* Sr2ZnPBi (space group No. 11): PBEsol bulk modulus 34 GPa
* La3CuO6 (space group No. 10): SevenNet-0+D3(BJ) (machine-learned potential) bulk modulus 115 GPa
* CoRu2 (space group No. 63): MACE-MPA-0 (machine-learned potential) bulk modulus 278 GPa
* Ir2NiCuAl4 (space group Amm2): PBEsol bulk modulus 195 GPa
* Fe2Pd3Ni (space group No. 12): EAM (force field) bulk modulus 173 GPa
* Hf3Zr3PtNi (space group No. 146): PBEsol bulk modulus 135 GPa
* BaRuPtO6 (space group No. 163): SevenNet-l3i5 (machine-learned potential) bulk modulus 85 GPa
* Ti5Sn (space group No. 65): MACE-MPA-0 (machine-learned potential) bulk modulus 107 GPa
* hafnium germanate (space group No. 65): BEEF-vdW bulk modulus 203 GPa [measured: HfGeO4 (I41/a): bulk modulus 242 GPa]
* Cs2MoCl4IBr (space group I4mm): MACE-MPA-0 (machine-learned potential) bulk modulus 6 GPa
* MnIr2Al4 (space group R-3m): MACE-MPA-0 (machine-learned potential) bulk modulus 158 GPa
* Sc6CuAuAl4 (space group No. 139): HSE06 bulk modulus 87 GPa
* Mg3HfTi2Ni6 (space group No. 65): MACE-MPA-0 (machine-learned potential) bulk modulus 89 GPa
* HfSnSe2Te2 (space group Cm), on the lattice of HfTiSe2Te2: rVV10 bulk modulus 47 GPa
* C17H10N5O8Te4 (space group P-1): HSE06+D3(BJ) (remark: doubtful: the cell isn't fully relaxed) bulk modulus 14 GPa
* Pd3Ag2Sn (space group Cmmm): PET-OMat-S (machine-learned potential) bulk modulus 121 GPa
* COS (space group R3m): HSE06+D3 bulk modulus 5 GPa
* In3PAs2 (space group No. 164): r²SCAN bulk modulus 76 GPa
* Ti3MoRu2 (space group No. 123): GAM bulk modulus 188 GPa
* BaAuSeF (space group No. 129): LDA bulk modulus 81 GPa
* TaRuFeIn (space group No. 216): HSE12s bulk modulus 226 GPa
* V3Nb2Al (space group No. 123): PET-OMat-S (machine-learned potential) bulk modulus 153 GPa
* ErFeC2 (space group Amm2): SevenNet-0 (machine-learned potential) bulk modulus 162 GPa
* Sr2Pb3O8 (space group No. 12): MACE-MPA-0 (machine-learned potential) bulk modulus 87 GPa